{"compound": "Al6InN7", "space_group": "R3m, No. 160", "system": "under uniaxial strain of +1% in the [0001] direction, other dimensions fixed", "method": "GGA-PBEsol", "remark": "doubtful", "average high-frequency dielectric constant": 5.156, "long-wavelength refractive index n∞ averaged over polarisation directions": 2.271}
{"compound": "Ge2N4Sn", "space_group": "R3m, No. 160", "method": "GGA-PBEsol", "electron band mass [m_e]": 0.15}
{"compound": "stannite-type CdCu2SiTe4", "method": "DFT-LDA", "formation enthalpy [eV per atom]": -0.1}
{"compound": "AlHgSe", "space_group": "P-6m2, No. 187", "method": "PBE0-1/3", "calculated smallest direct gap [eV]": 1.845}
{"compound": "AlRu7", "space_group": "Fm-3m, No. 225", "method": "optB86b-vdW", "electronic density of states near the Fermi level (within about 0.2 eV) [states/eV per atom]": 1.169}
{"compound": "Ba2MgCdZn2Se6", "space_group": "C2/m", "method": "GGA-PBEsol", "remark": "without LO-TO splitting", "highest optical phonon frequency at Γ [1/cm]": 245}
{"compound": "Li2SbTe4Y", "space_group": "P2/m, No. 10", "method": "r²SCAN", "remark": "doubtful", "electron band mass [m_e]": 0.27}
{"compound": "Ag5Cd", "space_group": "P4/mmm, No. 123", "method": "GGA-PBEsol", "ab-plane electron-phonon resistivity at 300 K [μΩ-cm]": 2.748, "c-axis electron-phonon resistivity at 300 K [μΩ-cm]": 2.748, "λe-ph": 0.167, "300 K electron mean free path [nm]": 35.78}